Computed values

[DFT-LDA] Mg6CrZnO8 (P4/mmm), P_O defect (next to 4 Mg and 2 Zn), 1-in-16 replacement: electronic DOS in a window of about ±0.4 eV centered on the Fermi energy = 0.045 states/eV per atom, spin polarisation in the vicinity of the Fermi level = 84.52 %, net spin magnetic moment per cell = 7.001 μ_B, maximum site-projected spin moment = 3.171 μ_B
[AM05] Y2Hf2ZrTi3 (Fmm2): electronic DOS in a window of about ±0.4 eV centered on the Fermi energy = 1.238 states/eV per atom, formation energy referenced to the Pmm2 phases of YHfZr2 and YHfTi2 = -12.49 meV/atom